Calculated properties

Compound, Case, Theory, Remark, Clamped-ion out-of-plane polarizability per unit area over ε_0 (derivative of the potential step with respect to the field) [Å]
antiparallel SnS2 homobilayer with the stacking sequence AbC AcB, "anions in capital letters, lowest plane first, electric field D/ε0 applied along the stacking axis, positive bottom to top, atoms not allowed to move", r2SCAN+rVV10, not checked against measurements, 9.52
a 4-layer stack of BN in Ab Bc Ca Ab stacking, "sites lettered from the bottom, anions in capitals, in an applied vertical field D/ε0, positive upward, atoms held fixed", rev-vdW-DF2, not checked against measurements, 8.37
4-layer WS2 with AbA BcB CaC AbA stacking, "anions in capital letters, lowest plane first, electric field D/ε0 applied along the stacking axis, positive bottom to top, atoms not allowed to move", LDA, not checked against measurements, 20.72